DFT results

baddeleyite-type hafnium oxide, Ta atom occupying a Hf lattice site, charge 0, spin 1/2, about C1 symmetry, nucleus: O with 1 Ta at 2.14 Å and 3 Hf at 2.17 to 2.27 Å, 2.14 Å from the atom with the most spin by HSE06 → isotropic ¹⁷O hyperfine coupling a 1.61 MHz, axial ¹⁷O hyperfine coupling b (A∥ = a + 2b) -3.90 MHz, quadrupole coupling eQVzz/h of ¹⁷O -1.16 MHz, field-gradient asymmetry η 0.61, net spin on the atom (in its Voronoi cell) 0.039 electrons, net p spin on the atom (in its PAW sphere) 0.008 electrons
unsupported (101) nanosheet comprising 5 cationic layers of t-ZrO$_2$ (P42/nmc), 3.6 × 3.6 × 5.2 Å cell setting, +1.5% equibiaxial strain, adsorbate-free by r²SCAN+rVV10 (remark: not checked against measurements; it may have no barrier to the lower form; only metastable) → surface stress along the cell's 7.30 Å edge (positive if tensile) 3.30 N/m, surface stress perpendicular to the cell's 7.30 Å edge (positive if tensile) 2.84 N/m, magnitude of the shear surface stress along the cell's 7.30 Å edge 1.75 N/m
methylated a-SiO$_2$ (SiOCH model) with 2.8 Si-CH$_3$ and 1.4 OH per nm², reaction O-H* + Ru(tmm)(CO)3 → O-Ru(CO)3(tmm·H)* (Ru(tmm)(CO)3 = tricarbonyl(trimethylenemethane)ruthenium) at a full inhibitor layer of 1,3-dimethylimidazol-2-ylidene (bound by IMe + H* → C5H9N2*; 0.7 per nm²), 1.45 nm² periodic slab, gas held at 10 Pa by transition-state theory on HSE06-D3(BJ)//r²SCAN+rVV10 (remark: not checked against measurements; from a constrained structure, not a true saddle; one patch of a glass that a learned potential made; the product can fall back, so it assumes a further step that takes 1 s; the slab may have a lower form; the true top may be higher; with estimated vibrations) → log10 of the net rate per site in s⁻¹, ignoring competing reactions (150 °C) -10.3, log10 of the net rate per site in s⁻¹, ignoring competing reactions (250 °C) -11.0, log10 of the net rate per site in s⁻¹, ignoring competing reactions (350 °C) -11.4
polar orthorhombic (Pca21) ZrO$_2$ with Sm on 12.5% of the cation sites and compensating vacancies on 3.12% of the O sites, fully relaxed Zr$_{28}$Sm$_4$O$_{62}$ supercell, one special quasi-random structure by HSE06 (remark: not checked against measurements; a more distorted form of the stress-free polar phase is lower) → Hill bulk modulus 197 GPa, Hill shear modulus 87 GPa
one Cu atom on free-standing monolayer h-BN with a single B vacancy, at 2% biaxial tension, at the transition state for passing through by r²SCAN+rVV10 → distance from the sheet's mid-plane 0.00 Å, Bader charge of Cu 1.03 e, Hirshfeld moment of Cu 0.82 μB, net spin moment 2 μB, shortest Cu-N distance 1.75 Å, deformation energy of the sheet 0.30 eV
adsorbed CN on the (0001) surface of cobalt, A = 0.85 nm² by optB88-vdW//rev-vdW-DF2 (remark: not checked against measurements) → mean formation energy per adsorbate (1.2 per nm², against CH4(g), NH3(g) and H2(g)) 1.87 eV, mean formation energy per adsorbate (2.4 per nm², against CH4(g), NH3(g) and H2(g)) 1.87 eV, mean formation energy per adsorbate (3.5 per nm², against CH4(g), NH3(g) and H2(g)) 1.89 eV, mean formation energy per adsorbate (4.7 per nm², against CH4(g), NH3(g) and H2(g)) 1.94 eV, mean formation energy per adsorbate (8.2 per nm², against CH4(g), NH3(g) and H2(g)) 2.30 eV, mean formation energy per adsorbate (9.4 per nm², against CH4(g), NH3(g) and H2(g)) 2.47 eV
elementary step Si$_2$H$_6$* + Cl* → SiH$_3$SiH$_2$* + HCl* on Cu(111) by rev-vdW-DF2 (remark: this method missed its lab check; an adsorbate has partly split) → activation barrier from the separately adsorbed reactants 1.08 eV
rhodium (Fm-3m), interstitial C atom, lowest-energy site, C coordinated by 6 Rh by r2SCAN → shortest C-Rh distance 2.01 Å, distance of C from the nearest ideal Rh site 1.90 Å
purple plague (Fm-3m), O trapped at a vacancy of Al, O adjacent to 3 Al, after one lattice Au hops into the Al vacancy, counting the cost of creating the vacancy, H$_2$O as O source with H$_2$ evolved, pure Al as sink for the removed atom by PBEsol on rescaled r²SCAN geometries (remark: not checked against measurements) → solution energy (without zero-point energy) 1.77 eV, solution energy (with zero-point energy from r2SCAN) 1.54 eV
dissociation of SiCl$_3$N(C(CH$_3$)(NCH(CH$_3$)$_2$))(CH(CH$_3$)$_2$)* into SiCl$_2$N(C(CH$_3$)(NCH(CH$_3$)$_2$))(CH(CH$_3$)$_2$)* and Cl* on Co/Si-terminated CoSi(100) by optB88-vdW//rev-vdW-DF2 (remark: the same calculation in rev-vdW-DF2 missed its lab check; a lower, chelated state may have been missed) → activation barrier from the adsorbed reactant 0.52 eV
gas-phase dissociative ionization e⁻ + WEtCl5 → WEtCl4⁺ + Cl + 2 e⁻ by r²SCAN-D4//ωB97X-D3(BJ) (remark: not checked against measurements) → thermochemical threshold energy at 0 K 10.01 eV
oxygen vacancy near the a-Al$_2$O$_3$/a-InGa$_3$Zn$_2$O$_8$ interface, a-Al$_2$O$_3$ side, 3.1 Å from interface 2, site with 3 Al nearest neighbors by r2SCAN (remark: one site in one model; one charge is only metastable; the same calculation in HSE06 missed its lab check) → transition level above valence band of amorphous InGa3Zn2O8 (+1/0) 2.74 eV
titanium aluminide (P4/mmm), interstitial S atom, at 1 bar S$_2$, assuming no compound formation by r²SCAN+rVV10 on rescaled r²SCAN geometries (remark: not checked against measurements; run without spin, though r2SCAN would give the crystal moments; beyond the dilute limit, so only a formal value) → log10 of the solubility in S atoms per host atom (100 °C) -1.3
gaseous GaMe2(CH2tBu), name: dimethyl(neopentyl)gallium by r²SCAN-D4//ωB97X-D3(BJ) (remark: not checked against measurements; the ion is at best metastable) → adiabatic electron affinity 0.08 eV, anion vertical detachment energy 0.88 eV
dissociation of adsorbed SiH$_2$Cl$_2$ into adsorbed SiH$_2$Cl and adsorbed Cl on the Ru/Si-terminated (110) surface of CsCl-type RuSi by optB88-vdW//rev-vdW-DF2 (remark: the same calculation in rev-vdW-DF2 missed its lab check; it probably has a faster way to split) → activation barrier from the adsorbed reactant 0.88 eV, energy of the transition state relative to the gas-phase reactant -0.64 eV
a-In–Ga–Zn–O with cation ratio In:Ga:Zn = 1:3:2, In atom (neighbours O at 2.07, 2.15, 2.21, 2.23 and 2.24 Å; nearest metal Zn at 3.16 Å; 5.44 Å from the defect) at an O vacancy (charge +1; the missing O was bonded to 1 In, 1 Ga and 1 Zn; nearest metals In at 2.3 Å, Zn at 2.3 Å, Ga at 2.6 Å, Zn at 3.2 Å and Ga at 3.6 Å) by r2SCAN (remark: a learned potential made the glass; it may ionize in a larger cell; this form is never the stable one in HSE06) → net s spin on the atom (in its PAW sphere) 0.003 electrons, net p spin on the atom (in its PAW sphere) 0.000 electrons, net d spin on the atom (in its PAW sphere) 0.000 electrons
gas-phase ion-pair formation e⁻ + 1-C4H8 → CH2CHCH2CH2⁺ (rearranged) + H⁻ + e⁻, parent molecule: 1-butene by r²SCAN-D4//ωB97X-D3(BJ) (remark: not checked against measurements) → thermochemical threshold energy at 0 K 10.09 eV
Al(CH$_3$)$_2$Cl + N$_2$H$_4$ → Al(NH$_2$NH)(CH$_3$)$_2$ + HCl (gas-phase protonolysis) by ωB97M-V//ωB97X-D3(BJ) → reaction enthalpy at 298 K 71.6 kJ/mol, Gibbs energy of reaction at 100 °C and 1 bar 80.4 kJ/mol, Gibbs energy of reaction at 200 °C and 1 bar 82.2 kJ/mol, Gibbs energy of reaction at 300 °C and 1 bar 83.7 kJ/mol, Gibbs energy of reaction at 400 °C and 1 bar 85.0 kJ/mol
titanium nitride (Fm-3m), randomly placed O atoms on N sites, 5.8 defects per 100 lattice sites, i.e. 12% of the N sublattice by PBEsol → root-mean-square displacement of the atoms from their lattice sites 0.05 Å, largest principal strain against the perfect crystal at equal volume (in any cell, uncertain by up to 2 points) 0.1 %
ZnO (P63mc) with Hf on 1.39% of the Zn sites (5.9×10²⁰ cm⁻³), periodic array of neutral dopants, at the undoped r2SCAN lattice, no spin-orbit coupling by LAK on r²SCAN geometries (remark: the same calculation in HSE06 missed its lab check) → theoretical change in the band gap (undoped host with as many electrons in jellium) -0.009 eV, rise of the absorption edge (undoped host with as many electrons in jellium) 1.314 eV, optical effective mass (undoped host with as many electrons in jellium) 0.469 m_e, unscreened plasma energy (undoped host with as many electrons in jellium) 1.86 eV
gas-phase reaction ZrCpH3 → ZrCpH2 + H by a collision-limit estimate on ωB97M-V//PBE0-D3(BJ) (remark: not checked against measurements) → log10 of an upper bound on the high-pressure rate constant in s⁻¹ (200 °C) -17.5, log10 of an upper bound on the high-pressure rate constant in s⁻¹ (300 °C) -11.6, log10 of an upper bound on the high-pressure rate constant in s⁻¹ (400 °C) -7.4
calcium iridium silicide CaIr$_3$Si$_7$ (R-3c), after r2SCAN structural relaxation by r2SCAN → mean Fermi velocity 4.10 ×10⁵ m/s
bare Ru(0001) surface, RuO4 adsorbed, supercell area of 1.01 nm² by optB88-vdW//r²SCAN+rVV10 (remark: not checked against measurements; a lower, reacted state exists) → molecular adsorption energy (negative if bound) -4.15 eV
an adlayer of NH2 on Si-terminated C54-TiSi2(111), 1.36 nm² cell by rev-vdW-DF2 (remark: not checked against measurements; the surface itself rearranges; lies above a mixture of thinner and denser layers in rev-vdW-DF2) → mean formation energy per adsorbate (7.3 per nm², against NH3(g) and H2(g)) -0.61 eV, mean formation energy per adsorbate (8.8 per nm², against NH3(g) and H2(g)) -0.54 eV